When a C atom (in CH3S; bonded to 3 H and S) of reacted MeSH (split into CH3S (on Ru) and H (on Ru)) on RuAl(110) (clean surface) (1.00 nm⁻² coverage) is calculated with r²SCAN ΔSCF on r²SCAN+rVV10 geometries (remark: not checked against measurements; other products may be lower), the core-level C 1s binding-energy shift (relative to C bonded to 3 H and S in gaseous MeSH, after adding the adsorbate-free surface's work function) is -2.43 eV, the initial-state part of the C 1s shift (relative to C bonded to 3 H and S in gaseous MeSH, after adding the adsorbate-free surface's work function) is 0.54 eV and the final-state (screening) part of the C 1s shift (relative to C bonded to 3 H and S in gaseous MeSH, after adding the adsorbate-free surface's work function) is -2.97 eV.
We ran RPBE ΔSCF on r²SCAN+rVV10 geometries on a C atom (in C8H13Pt; bonded to 3 H and Pt, and to 2 Mo of the surface) of the adsorbed product of the step Pt(MeCp)Me3 → Pt(MeCp)Me2* + Me* on bare (110)-oriented molybdenum surface (0.89 nm⁻² coverage) (remark: not checked against measurements; the product may have lower forms) and found that its shift in carbon 1s binding energy from that of carbon bonded to 3 H and Pt in gaseous trimethyl(methylcyclopentadienyl)platinum(IV), after addition of the adsorbate-free surface's work function is -0.91 eV.
We ran r²SCAN ΔSCF on r²SCAN+rVV10 geometries on a C atom (in C12H15HfS; bonded to 3 H and C; one of 2 alike) of the adsorbed product of the step O-Hf(MeCp)2(OMe)* + H2S → O-Hf(MeCp)2(SH)* + MeOH (earlier: Hf(MeCp)2Me(OMe) binds at O-H and loses Me as CH4) on α-cristobalite SiO2(101) with 4.9 single silanols per nm² (coverage 0.61 per nm²) (remark: not checked against measurements; the product may have lower forms) and found that its core-level C 1s binding-energy shift (relative to C bonded to 3 H and C in gaseous Hf(MeCp)2Me(OMe)) is -0.13 eV, its initial-state part of the C 1s shift (relative to C bonded to 3 H and C in gaseous Hf(MeCp)2Me(OMe)) is 0.51 eV and its final-state (screening) part of the C 1s shift (relative to C bonded to 3 H and C in gaseous Hf(MeCp)2Me(OMe)) is -0.64 eV.
We ran PBEsol ΔSCF on r²SCAN+rVV10 geometries on a C atom (bonded to H, O and C, and to Ti of the surface) of intact adsorbed butanal on TiN(100) (clean surface) (0.86 nm⁻² coverage) (remark: not checked against measurements) and found that its core-level C 1s binding-energy shift (relative to C bonded to H, O and C in gaseous butanal, after adding the adsorbate-free surface's work function) is -6.10 eV.
When a C atom (in CH3; bonded to 3 H, and to 3 W of the surface) of reacted Pt(MeCp)Me3 (split into C8H13Pt (on W) and CH3 (on W)) on bare W(110) (coverage 0.88 per nm²) is calculated with RPBE ΔSCF on r²SCAN+rVV10 geometries (remark: not checked against measurements; other products may be lower), the shift in carbon 1s binding energy from that of carbon bonded to 3 H and Pt in gaseous trimethyl(methylcyclopentadienyl)platinum(IV), after addition of the adsorbate-free surface's work function is -0.42 eV.
We ran r²SCAN ΔSCF on r²SCAN+rVV10 geometries on a C atom (in C6H16N, which has no bond to the surface; bonded to 3 H and C; one of 3 alike) of reacted NEt3 (turned into C6H16N (with H from the slab, with no bond to the surface)) on Ru(0001), with a full layer of H in fcc hollows (coverage 0.99 per nm²) (remark: not checked against measurements; other products may be lower; the hole is probably overscreened in this small cell; a charge-transfer final state, so the main line may lie higher) and found that its core-level C 1s binding-energy shift (relative to C bonded to 3 H and C in gaseous NEt3, after adding the adsorbate-free surface's work function) is 0.95 eV and its final-state (screening) part of the C 1s shift (relative to C bonded to 3 H and C in gaseous NEt3, after adding the adsorbate-free surface's work function) is -1.52 eV.
When a C atom (bonded to 3 H and Si; one of 2 alike) of intact adsorbed SiMe2(NMe2)2 on Ir(111) with a quarter monolayer of O adsorbed at fcc hollows in a (2×2) pattern (0.98 nm⁻² coverage) is calculated with r²SCAN ΔSCF on r²SCAN+rVV10 geometries (remark: not checked against measurements), the EB(C 1s) + Φ(adsorbate-free surface) − EB(C 1s, C bonded to 3 H and Si in SiMe2(NMe2)2 gas) is 0.31 eV, the initial-state part of the C 1s shift (relative to C bonded to 3 H and Si in gaseous SiMe2(NMe2)2, after adding the adsorbate-free surface's work function) is 1.88 eV and the final-state (screening) part of the C 1s shift (relative to C bonded to 3 H and Si in gaseous SiMe2(NMe2)2, after adding the adsorbate-free surface's work function) is -1.57 eV.
We ran r²SCAN ΔSCF on a bismuth substitutional adjacent to a carbon substitutional (Bi_Si–C_Si) in c-Si (charge +1, atom: C with 3 Si at 1.99 Å and 1 Bi at 2.40 Å, part of the defect) (remark: such values missed their lab check; one k-point can split like atoms by about 0.3 eV; less sure, as charge may have moved towards the hole) and found that its C 1s core-level shift with respect to C_Si in the 0 charge state is 0.25 eV and its C 1s XPS shift due to final-state effects (referenced to carbon substituting for silicon in the 0 charge state) is -0.23 eV.
When a C atom (bonded to H and 2 C, and to Rh of the surface; one of 6 alike) of intact adsorbed benzene on bare (111)-oriented rhodium surface (1.01 nm⁻² coverage) is calculated with RPBE ΔSCF on r²SCAN+rVV10 geometries (remark: not checked against measurements), the core-level C 1s binding-energy shift (relative to C bonded to H and 2 C in gaseous C6H6, after adding the adsorbate-free surface's work function) is -0.96 eV.
When a C atom (in C4HF5; bonded to F and 2 C, and to N of the surface) of reacted hexafluorobutadiene (split into C4HF5 (with H from the slab, on N) and F (with no bond to the surface)) on NH2/NH3-terminated AlN(0001) (3:1, one adsorbate on each top Al atom) (1.00 nm⁻² coverage) is calculated with r²SCAN ΔSCF on r²SCAN+rVV10 geometries (remark: not checked against measurements; the slab has an unscreened polarization field; other products may be lower), the core-level C 1s binding-energy shift (relative to C bonded to 2 C and F in gaseous C4F6) is -1.90 eV, the initial-state part of the C 1s shift (relative to C bonded to 2 C and F in gaseous C4F6) is -0.41 eV and the final-state (screening) part of the C 1s shift (relative to C bonded to 2 C and F in gaseous C4F6) is -1.49 eV.
When a C atom (bonded to 2 H, C and In; one of 2 alike) of intact adsorbed InEt3 on clean a-InGaZnO4 slab (0.86 nm⁻² coverage) is calculated with r²SCAN ΔSCF on r²SCAN+rVV10 geometries (remark: not checked against measurements; one small patch, and a learned potential made the glass; at best metastable, as a reacted form is lower), the core-level C 1s binding-energy shift (relative to C bonded to 2 H, C and In in gaseous InEt3) is -0.10 eV, the initial-state part of the C 1s shift (relative to C bonded to 2 H, C and In in gaseous InEt3) is 0.79 eV and the final-state (screening) part of the C 1s shift (relative to C bonded to 2 H, C and In in gaseous InEt3) is -0.89 eV.
When a C atom (in C10H10ClHf; bonded to H, 2 C and Hf; one of 10 alike) of the adsorbed product of the step O-H* + HfCp2Cl2 → O-Hf(C5H5)2Cl* + HCl on hydroxylated monoclinic HfO2(-111) surface (2.3 terminal OH/nm², 2.3 bridging OH/nm²) (0.76 nm⁻² coverage) is calculated with r²SCAN ΔSCF on r²SCAN+rVV10 geometries (remark: not checked against measurements; the product may have lower forms), the core-level C 1s binding-energy shift (relative to C bonded to H, 2 C and Hf in gaseous HfCp2Cl2) is -0.63 eV, the initial-state part of the C 1s shift (relative to C bonded to H, 2 C and Hf in gaseous HfCp2Cl2) is 0.22 eV and the final-state (screening) part of the C 1s shift (relative to C bonded to H, 2 C and Hf in gaseous HfCp2Cl2) is -0.85 eV.
When a C atom (in C2H6N; bonded to 3 H and N; one of 2 alike) of reacted Ta(NMe2)5 (split into C8H24N4Ta (on Si and Ti) and C2H6N (on Ti)) on TiSi2(001) (Strukturbericht C54, clean surface) (0.64 nm⁻² coverage) is calculated with RPBE ΔSCF on r²SCAN+rVV10 geometries (remark: not checked against measurements; the thin slab distorts; the surface is metastable, as it has a lower form; other products may be lower), the C 1s binding energy shift relative to C bonded to 3 H and N in gas-phase Ta(NMe2)5, with the work function of the adsorbate-free surface added is -1.37 eV.
When a C atom (in CH3Cl2Si; bonded to 3 H and Si) of reacted SiMeCl3 (split into CH3Cl2Si (on Ni) and Cl (on Al and Ni)) on NiAl(110) (clean surface) (1.08 nm⁻² coverage) is calculated with PBEsol ΔSCF on r²SCAN+rVV10 geometries (remark: not checked against measurements; other products may be lower), the core-level C 1s binding-energy shift (relative to C bonded to 3 H and Si in gaseous SiMeCl3, after adding the adsorbate-free surface's work function) is -2.08 eV.
We ran RPBE ΔSCF on r²SCAN+rVV10 geometries on a C atom (in CH3Zn; bonded to 3 H and Zn) of reacted ZnMe2 (split into CH3Zn (on Cu) and CH3 (on Cu)) on bare (111)-oriented copper surface (1.14 nm⁻² coverage) (remark: not checked against measurements; other products may be lower; the hole is probably overscreened in this small cell) and found that its core-level C 1s binding-energy shift (relative to C bonded to 3 H and Zn in gaseous ZnMe2, after adding the adsorbate-free surface's work function) is -1.70 eV.
We ran HSE06 ΔSCF on r²SCAN+rVV10 geometries on a C atom (bonded to H and 2 C; one of 3 alike) of intact adsorbed pyridine on clean (100) surface of germanium with p(2×2) ordering of buckled dimers (0.78 nm⁻² coverage) (remark: not checked against measurements; less sure, as electrons probably drifted into a level that the hole pulls down) and found that its core-level C 1s binding-energy shift (relative to C bonded to H and 2 C in gaseous pyridine, 1.39 and 1.39 Å from its heavy neighbours) is -0.29 eV.